DFT results

We ran HISS on CaCoF6 (R-3m) (with the lattice vectors of BaCoF6) and found that its calculated band gap is 3.42 eV.
When C7H5NO5 (P-1) is calculated with optB88-vdW, the calculated band gap is 2.56 eV.
We ran OFR2 on Au3PO4 (I-42m) and found that its calculated band gap is 0.00 eV.
When Fe13Ni (Amm2) is calculated with PBEsol (remark: doubtful), the calculated band gap is 0.00 eV.
When CFN (I4mm) (at p = 2 GPa) is calculated with DD-PBE0, the calculated band gap is 10.63 eV.
We ran r2SCAN on BiHf5N4 (C2/m) (with the lattice vectors of ScHf5N4) and found that its calculated band gap is 0.00 eV.
We ran AM05 on Li2InGaTe4 (I-42m) and found that its calculated band gap is 0.82 eV.
We ran HSE06 on Ti6C2O (P42/mnm) and found that its calculated band gap is 0.00 eV.
We ran PBEsol+DMFT on Li2RhGa (F-43m) (biaxially strained by -1.2% in the (001) plane) and found that its calculated band gap is 0.00 eV.
We ran r2SCAN on Mo4Rh8Co3Ni (Cm) ((010)-plane biaxial strain: +2%, cell clamped out of plane) and found that its calculated band gap is 0.00 eV.
We ran HSE03 on Sr2NbN3 (C2/c) and found that its calculated band gap is 3.16 eV.
We ran LDA on ordered Hg0.25Zn0.75S (P-43m) (chemically ordered, P-43m) and found that its calculated band gap is 1.06 eV.
When 2H-ScCuO2 (P63/mmc) (under +2.4% shear between [1-100] and [11-20]) is calculated with PBEsol+U, the calculated band gap is 2.96 eV. Experimentally, unstrained ScCuO2 (phase not stated) has an optical gap of 3.3 eV.
When Mg3PN3 (P63/mmc) (at p = 4.5 GPa) is calculated with HSE06, the calculated band gap is 0.00 eV.
We ran HSE06 on ZrPdSi (Pnma) and found that its calculated band gap is 0.00 eV.
When AuSe2Br6 (P-1) (at p = 2 GPa) is calculated with r²SCAN+D3(BJ), the calculated band gap is 0.00 eV.
We ran r2SCAN on Zn2Si2P3Bi (C2) and found that its calculated band gap is 0.93 eV.
We ran rVV10 on C7H8Cl2O4 (C2) and found that its calculated band gap is 3.49 eV.
We ran LDA (VWN) on HfCuSi (P63/mmc) and found that its calculated band gap is 0.00 eV.
When Pt4Cu3 (I4/mmm) is calculated with PBEsol, the calculated band gap is 0.00 eV.
When Nb3CoNi2Si3 (P3m1) (biaxially strained by -1% in the (0001) plane) is calculated with r2SCAN, the calculated band gap is 0.00 eV.
We ran vdW-DF-cx on Co2Mo2Si3Ge (P4mm) and found that its calculated band gap is 0.00 eV.
When MgZn2Te3 (Imm2) is calculated with r2SCAN, the calculated band gap is 2.12 eV.
When Au2InSn (Pmmn) (initial space group Pmmn) is calculated with PBEsol, the calculated band gap is 0.00 eV.